We ran r²SCAN+rVV10 on the removal of one surface atom as SiHF(g) on H-passivated Si(110) slab, one H per top Si atom, with 0.8 HF per square nanometre adsorbed on it (lateral cell area of 1.25 nm²) (remark: not checked against measurements; a rebuilt layer, which a real surface needn't reach; an upper bound) and found that its energy cost of removal at the easiest site found, with any ligands abstracted from the surface is 4.54 eV. When the removal of one surface atom as AlH3(g) on initially clean Al(111) after adsorption of 7.3 H atoms per nm² (lateral cell area of 0.83 nm²) is calculated with rev-vdW-DF2//r²SCAN+rVV10 (remark: not checked against measurements; a rebuilt layer, which a real surface needn't reach; an upper bound), the energy cost of removal at the easiest site found, with any ligands abstracted from the surface is 1.57 eV.